amorphous SiO2 surface bearing 4.1 OH groups per nm², reaction O-H* + Mo(PhEt)2 → O-Mo(PhEt)(PhEt·H)* (Mo(PhEt)2 = bis(ethylbenzene)molybdenum) at a full inhibitor layer of (dimethylamino)trimethylsilane (bound by SiMe3(NMe2) + H* → SiC3H9* + C2H7N; 2.8 per nm²), lateral cell area 1.45 nm², under 10 Pa of gas by transition-state theory on HSE06-D3(BJ)//r2SCAN+rVV10 (remark: not checked against measurements; a spectator ligand has slipped on or left its metal; an unconfirmed saddle; one patch of a glass that a learned potential made; the product can fall back, so it assumes a further step that takes 1 s; the slab has a lower form; with estimated vibrations) -> log10 of the net turnover frequency in s⁻¹ at 150 °C, neglecting competing reactions -48.9, log10 of the net turnover frequency in s⁻¹ at 250 °C, neglecting competing reactions -42.6, log10 of the net turnover frequency in s⁻¹ at 350 °C, neglecting competing reactions -38.3
amorphous InGaZnO4 of low density (4.75 g/cm³), Ga atom (bonded to 4 O; 3.39 Å from the defect) at interstitial H (charge +1; as a hydroxyl; nearest metals Zn at 2.4 Å, Ga at 2.5 Å, Ga at 2.6 Å, In at 2.8 Å and In at 3.0 Å) by DFT-r2SCAN (remark: not checked against measurements; a learned potential made the glass; includes a lasting rearrangement of the glass; without the cell's charged background, about 0.2 eV higher per unit of positive charge; with the core hole its sign may differ) -> initial-state contribution to the Ga 1s binding energy shift from the average over Ga atoms in the defect-free film -0.24 eV, initial-state Ga 1s core-level binding energy shift relative to the same atom in the defect-free structure 0.18 eV